HSE06 hybrid DFT run on Ta4Os [I4/m] finished: formation energy per atom = -0.33 eV/atom
DFT (PBEsol) run on VPtSSe3 [P3m1, #156] (remark: doubtful: it includes the strain energy of another functional's geometry) finished: formation energy per atom = -0.55 eV/atom
r2SCAN+rVV10 run on Hf2TiTe6 [C2/m, #12] (remark: doubtful: it includes the strain energy of another functional's geometry) finished: formation energy per atom = -0.92 eV/atom
PET-OMat-S (machine-learned potential) run on Pd2Pb [P63/mmc, #194] finished: formation energy per atom = -0.21 eV/atom